Relaxed structures from a DFT study of Be on Ga's site in Ga2O3 (C2/m)

They can include metastable forms and reference structures, such as a clean host or a free molecule. Learned potentials proposed many of the starting structures, and made any amorphous part.

A periodic cell (BeGa67O102, charge -1), relaxed in HSE06:
170
Lattice="-3.3507 -4.5598 -11.2842 -1.3888 -12.1593 5.641 -10.8679 6.0797 -5.6454" pbc="T T T"
Ga -13.524 -1.519 -15.263
Ga -13.529 1.52 -15.267
O -13.059 -4.562 -13.475
O -13.072 -1.518 -13.488
O -13.08 1.515 -13.493
Ga -10.182 -3.017 -12.936
Ga -10.175 0.05 -12.944
O -9.193 -4.546 -12.662
O -9.194 -1.489 -12.66
Ga -13.396 -6.079 -12.303
Ga -13.392 -3.041 -12.317
Ga -13.414 0 -12.33
O -5.388 -4.56 -11.663
O -11.52 0.012 -11.65
O -11.517 -6.075 -11.607
O -11.521 -3.019 -11.643
O -13.56 -7.586 -10.899
O -7.442 -6.081 -10.924
O -13.562 -4.567 -10.9
O -7.44 -3.034 -10.926
O -13.574 -1.518 -10.919
Ga -11.679 -10.618 -10.237
Ga -5.556 -6.083 -10.246
Ga -5.556 -3.038 -10.247
Ga -11.677 -1.536 -10.239
Ga -11.679 1.523 -10.243
Ga -11.694 -7.546 -10.126
Ga -11.692 -4.61 -10.126
O -9.761 -7.6 -9.928
O -3.645 -6.082 -9.915
O -9.759 -4.56 -9.927
O -9.763 -1.525 -9.915
O -9.766 1.511 -9.908
Ga -8.782 -9.117 -9.627
Ga -8.787 -6.081 -9.609
Ga -8.78 -3.046 -9.622
Ga -8.781 -0.007 -9.618
O -12.01 -12.146 -9.083
O -12.015 -9.112 -9.067
O -5.883 -7.609 -9.086
O -5.89 -4.559 -9.09
O -12.013 -3.043 -9.067
O -5.891 -1.517 -9.08
O -12.011 -0.011 -9.083
O -12.008 3.048 -9.101
O -11.954 -6.078 -8.931
O -8.267 -6.078 -7.856
O -8.337 -12.144 -7.849
O -8.348 -9.097 -7.847
O -8.346 -3.061 -7.842
O -8.336 -0.015 -7.841
Ga -5.433 -10.645 -7.305
Ga -11.543 -9.002 -7.292
Ga -5.452 -7.606 -7.302
Be -11.478 -6.078 -7.325
Ga -5.462 -4.563 -7.305
Ga -11.537 -3.152 -7.293
Ga -5.418 -1.511 -7.301
Ga -11.555 -0.045 -7.307
Ga -11.564 3.025 -7.326
O -4.445 -12.165 -7.012
O -10.588 -10.579 -7.015
O -4.446 -9.123 -7.012
O -10.623 -7.451 -7.033
O -4.464 -6.082 -7.016
O -10.622 -4.706 -7.032
O -4.459 -3.05 -7.016
O -10.584 -1.577 -7.01
O -10.583 1.496 -7.017
O -10.58 4.549 -7.013
Ga -8.671 -13.67 -6.697
Ga -8.68 -10.618 -6.693
Ga -8.735 -7.567 -6.703
Ga -8.734 -4.59 -6.698
Ga -2.541 -3.041 -6.69
Ga -8.673 -1.54 -6.684
Ga -8.667 1.509 -6.681
O -12.838 -6.08 -6.07
O -6.78 -13.676 -6.018
O -6.786 -10.634 -6.014
O -12.905 -9.118 -6.016
O -6.792 -7.603 -6.007
O -6.792 -4.556 -6.002
O -6.775 -1.52 -6.007
O -6.772 1.513 -6.007
O -8.833 -12.154 -5.28
O -8.842 -9.113 -5.283
O -8.822 -6.078 -5.274
O -2.705 -4.563 -5.278
O -8.837 -3.042 -5.276
O -2.692 -1.524 -5.294
O -8.828 -0.003 -5.272
O -8.829 3.036 -5.274
Ga -13.037 -7.572 -4.67
Ga -6.95 -12.153 -4.601
Ga -6.954 -9.106 -4.61
Ga -6.947 -6.074 -4.607
Ga -6.943 -3.043 -4.601
Ga -6.934 -0.001 -4.59
Ga -6.937 3.046 -4.594
O -5.038 -15.201 -4.282
O -5.041 -12.155 -4.283
O -5.04 -9.111 -4.28
O -11.146 -7.611 -4.26
O -5.034 -6.075 -4.271
O -11.142 -4.548 -4.256
O -5.027 -3.033 -4.272
O -11.152 -1.516 -4.259
O -5.021 0.001 -4.273
O -11.153 1.516 -4.269
Ga -4.058 -13.678 -3.989
Ga -4.06 -10.633 -3.987
Ga -10.17 -9.129 -3.973
Ga -4.049 -7.596 -3.979
Ga -10.177 -6.081 -3.997
Ga -4.047 -4.555 -3.981
Ga -10.161 -3.032 -3.963
Ga -4.024 -1.517 -3.994
Ga -10.163 0.001 -3.967
O -7.281 -10.633 -3.439
O -7.286 -7.594 -3.438
O -7.279 -4.556 -3.433
O -7.281 -1.519 -3.428
O -7.276 1.526 -3.435
O -3.607 -13.7 -2.222
O -3.603 -10.618 -2.222
O -9.717 -9.132 -2.198
O -3.596 -7.595 -2.205
O -9.723 -6.084 -2.211
O -3.589 -4.558 -2.206
O -9.702 -3.033 -2.188
O -3.588 -1.517 -2.211
O -3.594 1.527 -2.211
Ga -6.807 -10.648 -1.662
Ga -6.829 -7.596 -1.664
Ga -6.836 -4.555 -1.653
Ga -6.838 -1.51 -1.641
O -5.806 -12.159 -1.381
O -5.84 -9.114 -1.372
O -5.84 -6.076 -1.373
O -11.959 -4.563 -1.369
O -5.842 -3.034 -1.375
Ga -3.829 -12.16 -1.082
Ga -10.056 -7.6 -1.05
Ga -3.929 0.003 -1.054
Ga -3.924 -9.121 -1.047
Ga -3.926 -6.079 -1.046
Ga -10.04 -4.561 -1.04
Ga -3.929 -3.035 -1.049
O -2.032 -9.121 -0.369
O -8.17 -7.604 -0.366
O -2.034 -6.089 -0.364
O -8.172 -4.574 -0.358
O -2.036 -3.045 -0.372
O -4.079 -10.637 0.347
O -4.088 -7.6 0.362
O -10.222 -6.08 0.366
O -4.086 -4.564 0.361
Ga -2.165 -10.674 0.975
Ga -2.195 -7.616 1.043
Ga -2.196 -4.568 1.039
O -6.412 -9.122 1.367
O -6.414 -6.079 1.366
Ga -5.411 -10.641 1.645
Ga -5.431 -7.599 1.657
O -2.526 -12.162 2.183
O -2.53 -9.138 2.188
O -2.539 -6.086 2.203
Ga -2.079 -12.164 3.958
Ga -2.082 -9.128 3.962

A periodic cell (BeGa67O102, charge +1, net moment 2 μB), relaxed in HSE06:
170
Lattice="-3.3507 -4.5598 -11.2842 -1.3888 -12.1593 5.641 -10.8679 6.0797 -5.6454" pbc="T T T"
Ga -13.525 1.524 -15.271
O -13.054 -4.569 -13.464
O -13.061 -1.508 -13.498
O -13.054 1.533 -13.499
Ga -10.166 -3.026 -12.965
Ga -10.176 0.023 -12.948
O -9.193 -1.503 -12.662
O -9.203 -4.556 -12.641
Ga -13.424 -6.079 -12.303
Ga -13.395 -3.023 -12.348
Ga -13.396 0.015 -12.338
O -5.395 -4.563 -11.657
O -11.514 -3.036 -11.662
O -11.503 -6.082 -11.573
O -11.517 0.01 -11.647
O -13.551 -7.564 -10.871
O -7.447 -6.085 -10.917
O -13.543 -4.6 -10.876
O -7.456 -3.048 -10.921
O -13.559 -1.526 -10.926
Ga -11.669 -7.653 -10.297
Ga -11.664 -4.493 -10.287
Ga -11.679 -10.661 -10.245
Ga -5.549 -6.081 -10.242
Ga -5.569 -3.043 -10.239
Ga -11.684 -1.503 -10.226
Ga -11.682 1.524 -10.232
O -3.636 -6.076 -9.927
O -9.792 -4.583 -9.886
O -9.774 -1.529 -9.922
O -9.766 1.514 -9.927
O -9.809 -7.586 -9.827
Ga -8.79 -9.118 -9.625
Ga -8.767 -6.082 -9.612
Ga -8.793 -3.049 -9.621
Ga -8.788 -0.011 -9.623
O -12.02 -12.161 -9.085
O -12.002 -9.108 -9.086
O -5.884 -7.601 -9.076
O -5.902 -4.565 -9.082
O -12.006 -3.046 -9.084
O -5.909 -1.521 -9.08
O -12.02 0.005 -9.072
O -11.973 3.065 -9.099
O -11.916 -6.098 -8.827
O -8.345 -12.144 -7.852
O -8.397 -9.084 -7.835
O -8.33 -6.102 -7.836
O -8.377 -3.076 -7.838
O -8.345 -0.02 -7.846
Ga -5.438 -10.642 -7.302
Ga -11.627 -9.093 -7.312
Ga -5.396 -7.599 -7.31
Ga -5.452 -4.559 -7.304
Ga -11.553 -3.137 -7.302
Ga -5.441 -1.512 -7.304
Ga -11.562 -0.038 -7.293
Ga -11.562 3.027 -7.311
Be -11.593 -5.989 -7.065
O -4.456 -12.165 -7.001
O -10.602 -10.591 -7.018
O -4.431 -9.131 -7.006
O -4.436 -6.067 -7.018
O -10.654 -4.712 -7.001
O -4.458 -3.038 -7.021
O -10.596 -1.576 -7.012
O -10.585 1.499 -7.014
O -10.571 4.555 -7.047
O -10.696 -7.457 -6.884
Ga -8.672 -13.675 -6.701
Ga -8.681 -10.632 -6.691
Ga -8.581 -7.586 -6.654
Ga -8.732 -4.588 -6.682
Ga -2.558 -3.033 -6.693
Ga -8.687 -1.541 -6.685
Ga -8.674 1.506 -6.696
O -12.848 -6.063 -6.052
O -6.793 -13.68 -6.012
O -6.788 -10.628 -6.014
O -12.927 -9.108 -6.014
O -6.735 -7.603 -6.005
O -6.789 -4.565 -6.006
O -6.79 -1.529 -6.007
O -6.786 1.517 -6.019
O -8.841 -12.149 -5.287
O -8.818 -9.101 -5.294
O -8.801 -6.094 -5.281
O -2.697 -4.549 -5.276
O -8.845 -3.057 -5.275
O -2.703 -1.508 -5.289
O -8.835 -0.009 -5.276
O -8.829 3.041 -5.294
Ga -6.961 -12.159 -4.6
Ga -6.925 -9.123 -4.591
Ga -13.081 -7.576 -4.649
Ga -6.913 -6.07 -4.593
Ga -6.946 -3.045 -4.609
Ga -6.95 -0.009 -4.599
Ga -6.939 3.032 -4.607
O -11.098 -7.603 -4.496
O -5.044 -15.203 -4.277
O -5.05 -12.156 -4.279
O -5.021 -9.115 -4.276
O -5.013 -6.077 -4.269
O -11.139 -4.549 -4.255
O -5.033 -3.039 -4.267
O -5.039 0.002 -4.275
O -11.153 1.52 -4.257
O -11.158 -1.513 -4.248
Ga -4.079 -13.68 -3.978
Ga -4.063 -10.64 -3.978
Ga -10.156 -9.139 -4.002
Ga -4.029 -7.598 -3.977
Ga -10.155 -6.067 -4.008
Ga -4.037 -4.552 -3.978
Ga -10.165 -3.025 -3.957
Ga -4.049 -1.515 -3.988
Ga -10.164 0.002 -3.963
Ga -10.167 3.044 -3.991
O -7.289 -10.636 -3.44
O -7.27 -7.598 -3.444
O -7.283 -4.56 -3.437
O -7.291 -1.528 -3.426
O -7.29 1.519 -3.447
O -3.573 -13.676 -2.22
O -3.567 -10.64 -2.22
O -9.74 -9.12 -2.228
O -3.578 -7.6 -2.204
O -9.735 -6.101 -2.229
O -3.591 -4.554 -2.199
O -9.709 -3.036 -2.173
O -3.599 -1.519 -2.208
O -3.598 1.521 -2.213
Ga -6.818 -10.647 -1.664
Ga -6.815 -7.607 -1.669
Ga -6.812 -4.565 -1.672
Ga -6.832 -1.518 -1.652
O -5.822 -12.162 -1.384
O -5.828 -9.126 -1.38
O -5.833 -6.083 -1.371
O -11.968 -4.559 -1.363
O -5.854 -3.038 -1.327
Ga -3.883 -12.152 -1.06
Ga -10.056 -7.612 -1.051
Ga -10.064 -4.581 -1.066
Ga -3.931 0.003 -1.054
Ga -3.915 -9.122 -1.048
Ga -3.921 -6.083 -1.045
Ga -3.926 -3.037 -1.044
O -2.034 -9.126 -0.362
O -8.168 -7.602 -0.377
O -2.04 -6.08 -0.352
O -8.17 -4.567 -0.376
O -2.036 -3.04 -0.365
O -4.08 -10.65 0.352
O -4.088 -7.601 0.361
O -10.214 -6.068 0.355
O -4.098 -4.549 0.373
Ga -2.179 -10.645 1.012
Ga -2.198 -4.562 1.048
Ga -2.201 -7.604 1.051
O -6.418 -9.121 1.361
O -6.422 -6.077 1.364
Ga -5.426 -10.641 1.645
Ga -5.432 -7.601 1.652
O -2.493 -12.166 2.186
O -2.539 -9.129 2.199
O -2.552 -6.077 2.211
Ga -2.086 -12.163 3.974
Ga -2.097 -9.124 3.974

A periodic cell (BeGa67O102, net moment 1 μB), relaxed in HSE06:
170
Lattice="-3.3507 -4.5598 -11.2842 -1.3888 -12.1593 5.641 -10.8679 6.0797 -5.6454" pbc="T T T"
Ga -13.526 1.524 -15.266
O -13.07 -4.56 -13.47
O -13.069 -1.511 -13.492
O -13.067 1.525 -13.494
Ga -10.169 -3.016 -12.958
Ga -10.178 0.052 -12.939
O -9.2 -1.487 -12.659
O -9.199 -4.548 -12.647
Ga -13.419 -6.078 -12.312
Ga -13.413 -3.023 -12.341
Ga -13.411 0.01 -12.333
O -5.393 -4.558 -11.655
O -11.52 -3.035 -11.66
O -11.508 -6.076 -11.609
O -11.523 0.008 -11.644
O -13.554 -7.565 -10.883
O -7.442 -6.08 -10.921
O -13.556 -4.59 -10.885
O -7.454 -3.042 -10.921
O -13.569 -1.528 -10.921
Ga -11.663 -7.645 -10.28
Ga -11.663 -4.51 -10.282
Ga -11.683 -10.647 -10.225
Ga -5.553 -6.08 -10.24
Ga -5.565 -3.038 -10.242
Ga -11.686 -1.509 -10.226
Ga -11.681 1.528 -10.238
O -9.781 -7.583 -9.9
O -3.642 -6.076 -9.913
O -9.782 -4.579 -9.899
O -9.774 -1.529 -9.92
O -9.772 1.511 -9.908
Ga -8.789 -9.115 -9.624
Ga -8.764 -6.081 -9.604
Ga -8.791 -3.048 -9.62
Ga -8.789 -0.01 -9.619
O -12.017 -12.159 -9.077
O -12.003 -9.107 -9.085
O -5.888 -7.602 -9.081
O -5.893 -4.557 -9.084
O -12.004 -3.05 -9.085
O -5.9 -1.518 -9.079
O -12.023 -0.001 -9.074
O -12.015 3.048 -9.089
O -11.937 -6.078 -8.935
O -8.345 -12.14 -7.849
O -8.368 -9.089 -7.844
O -8.275 -6.079 -7.847
O -8.368 -3.07 -7.841
O -8.344 -0.023 -7.842
Ga -5.447 -10.641 -7.303
Ga -11.554 -8.995 -7.303
Ga -5.453 -7.598 -7.299
Ga -5.45 -4.556 -7.303
Ga -11.55 -3.16 -7.304
Ga -5.425 -1.512 -7.302
Ga -11.56 -0.047 -7.298
Ga -11.562 3.022 -7.314
O -4.459 -12.162 -7.005
O -10.6 -10.57 -7.02
O -4.455 -9.121 -7.006
O -10.639 -7.436 -7.007
Be -11.483 -6.078 -7.002
O -4.457 -6.078 -7.014
O -10.638 -4.72 -7.003
O -4.445 -3.039 -7.021
O -10.597 -1.586 -7.014
O -10.585 1.493 -7.011
O -10.578 4.549 -7.009
Ga -8.677 -13.667 -6.697
Ga -8.691 -10.617 -6.692
Ga -8.728 -7.568 -6.691
Ga -8.726 -4.591 -6.688
Ga -2.53 -3.032 -6.691
Ga -8.685 -1.544 -6.684
Ga -8.67 1.503 -6.685
O -6.791 -13.678 -6.013
O -6.796 -10.631 -6.013
O -12.904 -9.107 -6.011
O -6.792 -7.601 -6.003
O -12.817 -6.078 -6.034
O -6.787 -4.555 -6.004
O -6.781 -1.526 -6.011
O -6.775 1.508 -6.01
O -8.843 -12.153 -5.282
O -8.848 -9.108 -5.284
O -8.824 -6.078 -5.27
O -2.701 -4.558 -5.279
O -8.841 -3.048 -5.277
O -2.687 -1.51 -5.293
O -8.833 -0.009 -5.274
O -8.828 3.037 -5.277
Ga -6.962 -12.153 -4.6
Ga -6.957 -9.108 -4.607
Ga -13.044 -7.583 -4.631
Ga -6.94 -6.079 -4.607
Ga -6.94 -3.046 -4.61
Ga -6.938 -0.007 -4.601
Ga -6.937 3.037 -4.598
O -5.04 -15.199 -4.278
O -5.049 -12.156 -4.281
O -5.04 -9.113 -4.277
O -5.028 -6.077 -4.271
O -5.025 -3.034 -4.272
O -11.156 -1.516 -4.253
O -5.025 -0.001 -4.274
O -11.156 1.519 -4.262
O -11.146 -7.607 -4.25
O -11.142 -4.554 -4.24
Ga -4.071 -13.678 -3.981
Ga -4.072 -10.634 -3.98
Ga -10.172 -9.131 -3.972
Ga -4.047 -7.598 -3.978
Ga -10.167 -6.083 -3.979
Ga -4.042 -4.556 -3.98
Ga -10.163 -3.032 -3.963
Ga -4.027 -1.517 -3.992
Ga -10.168 0.002 -3.969
Ga -10.173 3.044 -3.984
O -7.288 -10.633 -3.44
O -7.285 -7.596 -3.436
O -7.28 -4.559 -3.441
O -7.285 -1.524 -3.434
O -7.282 1.519 -3.443
O -3.568 -13.677 -2.224
O -3.566 -10.64 -2.224
O -9.717 -9.136 -2.198
O -3.586 -7.602 -2.206
O -9.712 -6.089 -2.2
O -3.594 -4.56 -2.202
O -9.713 -3.034 -2.18
O -3.596 -1.517 -2.208
O -3.602 1.528 -2.21
Ga -6.813 -10.65 -1.665
Ga -6.824 -7.607 -1.663
Ga -6.816 -4.563 -1.673
Ga -6.825 -1.514 -1.659
O -5.809 -12.161 -1.385
O -5.83 -9.125 -1.378
O -5.838 -6.084 -1.372
O -11.966 -4.561 -1.362
O -5.845 -3.037 -1.36
Ga -3.852 -12.159 -1.058
Ga -10.057 -4.575 -1.055
Ga -3.929 0.004 -1.053
Ga -3.915 -9.126 -1.049
Ga -10.055 -7.612 -1.047
Ga -3.925 -6.084 -1.045
Ga -3.925 -3.038 -1.047
O -2.032 -9.131 -0.364
O -8.167 -7.605 -0.362
O -2.039 -6.087 -0.357
O -8.167 -4.56 -0.374
O -2.038 -3.044 -0.366
O -4.074 -10.651 0.347
O -4.088 -7.604 0.361
O -10.215 -6.07 0.366
O -4.095 -4.557 0.366
Ga -2.172 -10.659 1.013
Ga -2.198 -7.609 1.046
Ga -2.201 -4.563 1.046
O -6.412 -9.123 1.364
O -6.419 -6.077 1.361
Ga -5.416 -10.643 1.645
Ga -5.432 -7.599 1.656
O -2.534 -12.16 2.198
O -2.539 -9.132 2.196
O -2.548 -6.082 2.206
Ga -2.084 -12.167 3.973
Ga -2.095 -9.126 3.972

A periodic cell (BeGa67O102, charge -1), relaxed in HSE06:
170
Lattice="-3.3507 -4.5598 -11.2842 -1.3888 -12.1593 5.641 -10.8679 6.0797 -5.6454" pbc="T T T"
Ga -13.526 -1.52 -15.262
Ga -13.531 1.519 -15.266
O -13.06 -4.563 -13.474
O -13.074 -1.519 -13.487
O -13.082 1.514 -13.491
Ga -10.183 -3.018 -12.934
Ga -10.176 0.049 -12.943
O -9.195 -4.547 -12.66
O -9.196 -1.489 -12.659
Ga -13.397 -6.08 -12.302
Ga -13.394 -3.041 -12.316
Ga -13.415 0 -12.329
O -5.39 -4.56 -11.662
O -11.519 -6.075 -11.606
O -11.522 -3.019 -11.642
O -11.521 0.011 -11.649
O -13.562 -7.587 -10.898
O -7.444 -6.081 -10.922
O -13.564 -4.568 -10.898
O -7.442 -3.035 -10.924
O -13.575 -1.519 -10.917
Ga -11.681 -10.619 -10.236
Ga -5.558 -6.084 -10.244
Ga -5.557 -3.038 -10.246
Ga -11.678 -1.537 -10.238
Ga -11.681 1.522 -10.242
Ga -11.696 -7.546 -10.125
Ga -11.694 -4.611 -10.125
O -9.763 -7.601 -9.926
O -3.646 -6.082 -9.914
O -9.761 -4.561 -9.925
O -9.765 -1.526 -9.914
O -9.768 1.51 -9.907
Ga -8.784 -9.117 -9.626
Ga -8.789 -6.081 -9.607
Ga -8.782 -3.046 -9.621
Ga -8.783 -0.008 -9.617
O -12.012 -12.147 -9.081
O -12.017 -9.113 -9.065
O -5.885 -7.609 -9.085
O -5.892 -4.559 -9.089
O -12.014 -3.044 -9.065
O -5.893 -1.518 -9.078
O -12.013 -0.011 -9.082
O -12.01 3.048 -9.099
O -11.956 -6.078 -8.929
O -8.268 -6.079 -7.855
O -8.338 -12.145 -7.848
O -8.35 -9.098 -7.846
O -8.348 -3.062 -7.841
O -8.337 -0.016 -7.839
Ga -5.435 -10.645 -7.303
Ga -11.544 -9.003 -7.291
Ga -5.454 -7.607 -7.301
Be -11.48 -6.079 -7.323
Ga -5.463 -4.564 -7.304
Ga -11.539 -3.153 -7.292
Ga -5.42 -1.512 -7.3
Ga -11.557 -0.046 -7.306
Ga -11.565 3.024 -7.325
O -4.447 -12.166 -7.011
O -10.59 -10.579 -7.013
O -4.448 -9.123 -7.011
O -10.624 -7.451 -7.032
O -4.465 -6.083 -7.015
O -10.623 -4.706 -7.03
O -4.46 -3.05 -7.015
O -10.585 -1.578 -7.009
O -10.584 1.496 -7.015
O -10.581 4.548 -7.011
Ga -8.672 -13.671 -6.696
Ga -8.682 -10.619 -6.692
Ga -8.736 -7.567 -6.702
Ga -8.736 -4.591 -6.697
Ga -2.542 -3.041 -6.688
Ga -8.674 -1.541 -6.683
Ga -8.669 1.508 -6.68
O -12.839 -6.08 -6.069
O -6.781 -13.676 -6.017
O -6.787 -10.635 -6.013
O -12.906 -9.119 -6.015
O -6.794 -7.604 -6.005
O -6.794 -4.556 -6
O -6.777 -1.521 -6.006
O -6.774 1.512 -6.006
O -8.834 -12.155 -5.279
O -8.844 -9.114 -5.281
O -8.823 -6.079 -5.273
O -2.706 -4.564 -5.277
O -8.838 -3.042 -5.275
O -2.694 -1.525 -5.293
O -8.829 -0.004 -5.271
O -8.83 3.035 -5.273
Ga -13.039 -7.573 -4.669
Ga -6.952 -12.154 -4.6
Ga -6.955 -9.106 -4.608
Ga -6.949 -6.075 -4.605
Ga -6.944 -3.043 -4.599
Ga -6.936 -0.001 -4.589
Ga -6.939 3.045 -4.593
O -5.039 -15.202 -4.281
O -5.043 -12.156 -4.282
O -5.042 -9.112 -4.279
O -11.147 -7.612 -4.259
O -5.035 -6.076 -4.27
O -11.143 -4.549 -4.255
O -5.028 -3.033 -4.271
O -11.153 -1.517 -4.258
O -5.022 0 -4.272
O -11.155 1.515 -4.268
Ga -4.06 -13.678 -3.988
Ga -4.061 -10.634 -3.985
Ga -10.171 -9.13 -3.972
Ga -4.051 -7.596 -3.978
Ga -10.179 -6.082 -3.996
Ga -4.049 -4.556 -3.98
Ga -10.163 -3.033 -3.962
Ga -4.026 -1.518 -3.992
Ga -10.165 0 -3.966
O -7.283 -10.633 -3.438
O -7.287 -7.595 -3.437
O -7.281 -4.557 -3.432
O -7.282 -1.519 -3.427
O -7.277 1.525 -3.433
O -3.609 -13.7 -2.221
O -3.605 -10.619 -2.221
O -9.719 -9.133 -2.196
O -3.597 -7.596 -2.204
O -9.724 -6.084 -2.21
O -3.591 -4.558 -2.205
O -9.704 -3.033 -2.187
O -3.59 -1.518 -2.209
O -3.595 1.526 -2.209
Ga -6.809 -10.648 -1.661
Ga -6.831 -7.597 -1.663
Ga -6.837 -4.555 -1.651
Ga -6.839 -1.511 -1.639
O -5.808 -12.16 -1.379
O -5.842 -9.115 -1.371
O -5.841 -6.077 -1.372
O -11.96 -4.564 -1.367
O -5.843 -3.034 -1.374
Ga -3.831 -12.16 -1.08
Ga -3.931 0.002 -1.053
Ga -3.925 -9.121 -1.046
Ga -10.058 -7.601 -1.049
Ga -3.928 -6.08 -1.045
Ga -10.041 -4.562 -1.039
Ga -3.931 -3.036 -1.048
O -2.033 -9.122 -0.367
O -8.172 -7.605 -0.364
O -2.036 -6.09 -0.363
O -8.174 -4.575 -0.357
O -2.038 -3.046 -0.371
O -4.08 -10.637 0.348
O -4.089 -7.601 0.363
O -10.223 -6.081 0.367
O -4.088 -4.565 0.362
Ga -2.167 -10.674 0.976
Ga -2.197 -7.617 1.045
Ga -2.198 -4.569 1.041
O -6.413 -9.123 1.369
O -6.416 -6.079 1.367
Ga -5.413 -10.641 1.647
Ga -5.432 -7.599 1.658
O -2.527 -12.162 2.184
O -2.532 -9.139 2.19
O -2.541 -6.087 2.205
Ga -2.08 -12.165 3.96
Ga -2.084 -9.129 3.963
